Calculated properties

NiAl(110) (clean surface), surface Ni atom (bonded to 6 Al and 4 Ni, and to Ga of the adsorbate; 0.2 Å below the adsorbate-free surface's top heavy atom) beside intact adsorbed GaCl3, adsorbed at a surface density of 1.08 × 10¹⁴ per cm²
functional: r²SCAN+rVV10
remark: at best metastable, as a reacted form is lower
shortest Ni-Al bond distance: 2.38 Å
d_max(Ni–Al): 2.54 Å
shortest Ni-Ni bond distance: 2.74 Å
d_max(Ni–Ni): 2.96 Å
length of the Ni-Ga bond to the adsorbed species: 2.28 Å